Computed values

According to rev-vdW-DF2, solid Cr(C5H4Me)2 (molecular solid, P21/c, 4 f.u. per primitive cell) (remark: this method missed its lab check on differences between like compounds; this functional's sublimation energies depend on the pseudopotentials) has a vibrationless sublimation energy Δ_subE at 0 K of 93.7 kJ/mol, a sublimation enthalpy at 298 K from the static energy with a −2RT correction of 88.8 kJ/mol, a ΔE (crystal → unrelaxed gas-phase molecules) of 95.2 kJ/mol and a single-molecule energy change on optimisation in vacuo from the solid-state geometry of -1.5 kJ/mol. According to PBE0-D4//rev-vdW-DF2, solid Sn(C4H10Se)2Cl4 (C4H10Se has SMILES CC[Se]CC) (molecular solid, P21/c, 2 f.u. per primitive cell) (remark: the same calculation in rev-vdW-DF2 missed its lab check on differences between like compounds) has a vibrationless sublimation energy Δ_subE at 0 K of 143.8 kJ/mol, an enthalpy change on sublimation at 298 K of 139.6 kJ/mol and a ΔE_disp (D4 part of the static sublimation energy) of 131.1 kJ/mol. At the PBE0-D4//rev-vdW-DF2 level, solid Hf(C8H14NO2)2(OtBu)2 (C8H14NO2 has SMILES CC1(C)COC(C(C)(C)[O-])=N1) (molecular solid, P21/c, 4 f.u. per primitive cell) (remark: the same calculation in rev-vdW-DF2 missed its lab check on differences between like compounds) shows a vibrationless sublimation energy Δ_subE at 0 K of 113.2 kJ/mol, a sublimation enthalpy at 298 K from the static energy with a −2RT correction of 108.2 kJ/mol and a ΔE_disp (D4 part of the static sublimation energy) of 129.3 kJ/mol. At the PBE0-D4//rev-vdW-DF2 level, the sublimation 1/3 Al3(NMe2)3H6(s) → AlC2H8N(g) (molecular solid, P21/c, 4 f.u. per primitive cell) (remark: the same calculation in rev-vdW-DF2 missed its lab check on differences between like compounds) shows a vibrationless sublimation energy Δ_subE at 0 K of 161.6 kJ/mol and an enthalpy change on sublimation at 298 K of 154.8 kJ/mol. According to r²SCAN-D4//rev-vdW-DF2, solid Rh(C12H21Si)(C2H4)2 (C12H21Si has SMILES Cc1c(C)c([Si](C)(C)C)[c-](C)c1C) (molecular solid, P1̄, 2 f.u. per primitive cell) (remark: the same calculation in rev-vdW-DF2 missed its lab check on differences between like compounds) has a vibrationless sublimation energy Δ_subE at 0 K of 103.1 kJ/mol, a sublimation enthalpy at 298 K from the static energy with a −2RT correction of 98.1 kJ/mol and a ΔE_disp (D4 part of the static sublimation energy) of 72.2 kJ/mol. At the r²SCAN+rVV10//rev-vdW-DF2 level, solid C10H36N10Si2 (SMILES CN(C)N[SiH](NN(C)C)N(N(C)C)[SiH](NN(C)C)NN(C)C) (molecular solid, P1̄, 4 f.u. per primitive cell) (remark: the same calculation in rev-vdW-DF2 missed its lab check on differences between like compounds) shows a vibrationless sublimation energy Δ_subE at 0 K of 138.1 kJ/mol and a sublimation enthalpy at 298 K from the static energy with a −2RT correction of 133.2 kJ/mol. According to r²SCAN-D4//rev-vdW-DF2, solid Zr(C8H8F3)2Cl2 (C8H8F3 has SMILES FC(F)(F)CC[c-]1cccc1) (molecular solid, C2/c, 2 f.u. per primitive cell) (remark: the same calculation in rev-vdW-DF2 missed its lab check on differences between like compounds) has a vibrationless sublimation energy Δ_subE at 0 K of 141.3 kJ/mol, a sublimation enthalpy at 298 K from the static energy with a −2RT correction of 136.4 kJ/mol and a ΔE_disp (D4 part of the static sublimation energy) of 70.5 kJ/mol. According to r²SCAN+rVV10//rev-vdW-DF2, solid Al(C2H6Se)Cl3 (C2H6Se has SMILES C[Se]C) (molecular crystal, space group Pbcm, 4 formula units per primitive cell) (remark: the same calculation in rev-vdW-DF2 missed its lab check on differences between like compounds) has a vibrationless sublimation energy Δ_subE at 0 K of 96.5 kJ/mol and an enthalpy change on sublimation at 298 K of 90.9 kJ/mol. At the r²SCAN+rVV10//rev-vdW-DF2 level, solid W(C13H28N3)(NtBu)2Cl (C13H28N3 has SMILES CC(C)N=C([N-]C(C)C)N(C(C)C)C(C)C) (molecular solid, P1̄, 2 f.u. per primitive cell) (remark: the same calculation in rev-vdW-DF2 missed its lab check on differences between like compounds) shows a vibrationless sublimation energy Δ_subE at 0 K of 142.9 kJ/mol and a sublimation enthalpy at 298 K from the static energy with a −2RT correction of 137.9 kJ/mol. At the r²SCAN+rVV10//rev-vdW-DF2 level, solid Ni(C4H7N2O2)2 (C4H7N2O2 has SMILES CC(=N[O-])C(C)=NO) (molecular crystal, space group C2/c) (remark: the same calculation in rev-vdW-DF2 missed its lab check on differences between like compounds; the crystal has an imaginary mode) shows a vibrationless sublimation energy Δ_subE at 0 K of 169.1 kJ/mol and an enthalpy change on sublimation at 298 K of 163.0 kJ/mol. According to PBE0-D4//rev-vdW-DF2, the sublimation 1/2 Al2(mmp)2Cl4(s) → AlC5Cl2H11O2(g) (molecular crystal, space group P21/c, 2 formula units per primitive cell, hypothetical packing copied from the Ga analogue) (remark: the same calculation in rev-vdW-DF2 missed its lab check on differences between like compounds) has a vibrationless sublimation energy Δ_subE at 0 K of 173.1 kJ/mol and a sublimation enthalpy at 298 K from the static energy with a −2RT correction of 168.1 kJ/mol. According to r²SCAN-D4//rev-vdW-DF2, solid Ti(C5Me5)(C6H13N2)(Me)2 (C6H13N2 has SMILES CCN=C(C)[N-]CC) (molecular crystal, space group P212121, 4 formula units per primitive cell, hypothetical packing copied from the Hf analogue) (remark: the same calculation in rev-vdW-DF2 missed its lab check on differences between like compounds) has a vibrationless sublimation energy Δ_subE at 0 K of 102.5 kJ/mol, a sublimation enthalpy at 298 K from the static energy with a −2RT correction of 97.6 kJ/mol and a ΔE_disp (D4 part of the static sublimation energy) of 69.9 kJ/mol. According to rev-vdW-DF2, solid Hf(C6H7N2)2(NMe2)2 (C6H7N2 has SMILES CN=c1cccc[n-]1) (molecular crystal, space group Fdd2, 2 formula units per primitive cell, hypothetical packing copied from the Ti analogue) (remark: this method missed its lab check on differences between like compounds; this functional's sublimation energies depend on the pseudopotentials) has a vibrationless sublimation energy Δ_subE at 0 K of 129.4 kJ/mol, a sublimation enthalpy at 298 K from the static energy with a −2RT correction of 124.4 kJ/mol, a ΔE (crystal → unrelaxed gas-phase molecules) of 132.5 kJ/mol and a single-molecule energy change on optimisation in vacuo from the solid-state geometry of -3.1 kJ/mol. At the PBE0-D4//rev-vdW-DF2 level, solid Ga(C5H11N)Cl3 (C5H11N has SMILES C1CCNCC1) (molecular crystal, space group P-1, 2 formula units per primitive cell) (remark: the same calculation in rev-vdW-DF2 missed its lab check on differences between like compounds) shows a vibrationless sublimation energy Δ_subE at 0 K of 113.6 kJ/mol, an enthalpy change on sublimation at 298 K of 109.2 kJ/mol and a ΔE_disp (D4 part of the static sublimation energy) of 85.3 kJ/mol. At the PBE0-D4//rev-vdW-DF2 level, the sublimation Al2(NEt2)2(tBu)2Cl2(s) → Al2(NEt2)2(tBu)2Cl2(g) (hypothetical molecular crystal isostructural with the Ga analogue, space group P1̄, 1 f.u. per primitive cell) (remark: the same calculation in rev-vdW-DF2 missed its lab check on differences between like compounds) shows a vibrationless sublimation energy Δ_subE at 0 K of 112.5 kJ/mol, an enthalpy change on sublimation at 298 K of 109.7 kJ/mol and a ΔE_disp (D4 part of the static sublimation energy) of 123.2 kJ/mol. According to r²SCAN-D4//rev-vdW-DF2, the sublimation 2 WSF4(s) → W2F8S2(g) (chain structure, space group Pca21, 8 formula units per primitive cell) (remark: the same calculation in rev-vdW-DF2 missed its lab check on differences between like compounds) has a vibrationless sublimation energy Δ_subE at 0 K of 95.4 kJ/mol and an enthalpy change on sublimation at 298 K of 90.8 kJ/mol.